one-shot HSE06 on r²SCAN+rVV10 orbitals and geometries run on a free-standing (010) film of 6 cation layers cut from polar orthorhombic (Pca21) HfO2, polar axis c, 2×1 cell, bare, doped with 2 N for O and 1 O vacancy per 53 Å² cell, dopants in the second cation layer at the face with the higher vacuum level before doping (remark: the same calculation in r2SCAN+rVV10 missed its lab check; the doped film is only metastable with the dopants in the middle; includes a rearrangement of a face with the dopants in the middle) finished: segregation energy (mid-slab reference, negative values favourable) = -0.106 eV per N
one-shot HSE06 on r²SCAN+rVV10 orbitals and geometries run on vacuum-separated Hf0.5Zr0.5O2 (100) slab containing 6 cation planes and constructed from the non-centrosymmetric orthorhombic structure (space group Pca2_1), polar axis c, Hf and Zr in alternate planes, 1×2 cell, bare, doped with 1 N for O and 1 F for O per 51 Å² cell, dopants in the outermost cation layer at the face with the lower vacuum level before doping (remark: the same calculation in r2SCAN+rVV10 missed its lab check; the doped film is only metastable; the doped film is only metastable with the dopants in the middle) finished: segregation energy (mid-slab reference, negative values favourable) = -0.869 eV per N